Calculated properties

| crystal | system | method | remark | segregation energy from the same sort of site in bulk NiSi (negative if bound) (most stable site) [eV] |
|---|---|---|---|---|
| Mo_Ni substitutional defect at the (101) twin boundary of MnP-type NiSi | 0.99 solute atoms/nm² | r2SCAN meta-GGA | not checked against measurements; a lower structure may exist | -0.23 |